magnesium hexafluorosilicate (R-3) by r2SCAN meta-GGA -> conduction-band effective mass 0.57 m_e
La$_4$Pd$_{12}$Ge (Im-3m) by r2SCAN meta-GGA (remark: metallic, and in good metals electrons carry most of the heat) -> bulk/shear modulus ratio 5.08, v$_l$ 3.95 km s⁻¹, shear wave velocity 1.56 km s⁻¹, average elastic wave velocity v$_m$ 1.77 km s⁻¹, Debye temperature θ$_D$ 198 K, minimum phonon thermal conductivity 0.56 W m-1 K-1
BaSrCuGeSi$_2$ (Fmmm) by r2SCAN meta-GGA -> intensity reflection coefficient at 450 nm 40 %, intensity reflection coefficient at 550 nm 42 %, intensity reflection coefficient at 633 nm 40 %, intensity reflection coefficient at 650 nm 40 %
RhAsO$_4$ (Cmmm) by r2SCAN meta-GGA -> mean Bader charge on rhodium atoms 1.53 e, mean Bader charge on arsenic atoms 2.79 e, mean Bader charge on oxygen atoms -1.08 e
Sr3Pd2Zn4 (C2/m) by r2SCAN meta-GGA -> V$_{zz}$ at the Pd nucleus 6.12 ×10²¹ V/m², asymmetry parameter η of the Pd EFG tensor 0.33, magnitude of e²qQ/h at the Pd site 97.7 MHz, highest Pd NQR frequency 28.7 MHz
La$_3$RuSn$_2$ (Pnma) by r2SCAN meta-GGA -> electronic DOS at the Fermi energy 0.69 per eV per atom
Fr$_2$PtF$_6$ (P-3m1) by HSE06 hybrid DFT -> computed bandgap 4.94 eV
V$_4$Cr$_3$Ru$_2$ (P-3m1) by r2SCAN meta-GGA -> V$_{zz}$ at the Ru nucleus -0.03 ×10²¹ V/m²
FeIrCl$_6$ (P-31c) by r2SCAN+U+rVV10 -> density of states effective mass for electrons 20 m_e, N$_c$ at 300 K 2.2e+21 per cm³, gap to the next-higher conduction band in the same spin channel 0.01 eV, hole mass 4.6 m_e, m*$_{DOS}$,h 12 m_e, effective density of states in the valence band at 300 K 1e+21 per cm³
Sr$_{10}$CuRu$_4$O$_{20}$ (I4/m) by r2SCAN meta-GGA -> formation energy per atom -2.34 eV per atom
Y$_8$GeSe$_4$S$_3$ (R-3m) by r2SCAN meta-GGA -> Y-4d N(E$_F$) per eV per Y atom 0.66, Ge-4s N(E$_F$) per eV per Ge atom 0.005, Ge-4p N(E$_F$) per eV per Ge atom 0.12, Se-4p N(E$_F$) per eV per Se atom 0.084, S-3p N(E$_F$) per eV per S atom 0.052
La2Rh5InSi2 (P4/mbm) by r2SCAN meta-GGA -> imaginary part of the dielectric constant due to interband transitions at 0.5 eV 48, imaginary part of the dielectric constant due to interband transitions at 0.75 eV 30, imaginary part of the dielectric constant due to interband transitions at 1 eV 25, imaginary part of the dielectric constant due to interband transitions at 1.25 eV 21, imaginary part of the dielectric constant due to interband transitions at 1.5 eV 20, imaginary part of the dielectric constant due to interband transitions at 2 eV 18
Ba$_5$Si$_3$F (I4/mcm) by r2SCAN meta-GGA -> electronic DOS at the Fermi energy 0.63 per eV per atom
Ag$_6$Zn$_5$Ga (Cmmm) by r2SCAN meta-GGA -> plasma frequency ω$_p$ 8.06 eV, Fermi-surface rms average of v$_F$ 13.2 ×10⁵ m/s, figure of merit ρ$_{0λ}$ 10.4 ×10⁻¹⁶ Ω m², lowest plasma frequency ω$_p$ 7.84 eV, largest intraband plasma frequency 8.42 eV, ρ$_{0λ}$ along the best axis 9.46 ×10⁻¹⁶ Ω m²
Ba$_2$CaAu$_4$Ge$_3$ (P-4m2) by r2SCAN meta-GGA -> N(E$_F$) with SOC 0.42 per eV per atom
Ba$_3$P$_3$O$_{10}$Cl (Pca2$_1$) by r2SCAN meta-GGA -> hole effective mass along b 3.2 m_e, m$_h$* along c 7.8 m_e, effective hole mass parallel to a 12 m_e
K$_2$Co(SeO$_4$)$_2$·6H$_2$O Tutton's salt by r2SCAN+U -> magnetic moment per atom 0.10 Bohr magnetons per atom
Y$_3$Te$_2$S (I4/mmm) by r2SCAN+rVV10 -> electron occupation of the 4d subshell per yttrium atom 2.2, electron occupation of the 5s subshell per tellurium atom 1.6, E$_F$-referenced center of mass of the occupied Te 5s partial DOS -12.76 eV, electron occupation of the 5p subshell per tellurium atom 4.5, E$_F$-referenced center of mass of the occupied Te 5p partial DOS -4.41 eV, electron occupation of the 3p subshell per sulfur atom 4.6
Hf$_4$Co$_2$IrCu (R-3m) by r2SCAN meta-GGA -> fractional change in magnetic moment per fractional change in volume 1.62, bulk modulus of elasticity 163 GPa
RbAu4In6 (P-6m2) by r2SCAN meta-GGA -> modulus of rigidity 23.3 GPa, E-modulus 62.4 GPa, Poisson's ratio (μ) 0.34, theoretical density 9.99 g/cm³, bulk modulus of elasticity 63.5 GPa, universal anisotropy index A^U 0.08
(VO)$_2$(SeO$_3$)$_2$·5H$_2$O (C2/c) by r2SCAN+U+rVV10 shifted to the HSE06 gap -> long-wavelength refractive index 1.76, high-frequency dielectric constant 3.11, real refractive index (589 nm) 1.79, long-wavelength birefringence 0.090, birefringence at a wavelength of 589 nm 0.096, Abbe number 36
C12H7FO3 (P-1) by r2SCAN+rVV10 -> VB1–VB2 splitting 0.00 eV
Sr$_2$AuBi$_2$ (C2/m) by r2SCAN+rVV10 -> second-order elastic constant C$_{46}$ 0.4 GPa
FeNiPt$_2$ (Cmmm) by r2SCAN meta-GGA -> formation energy per atom -0.25 eV per atom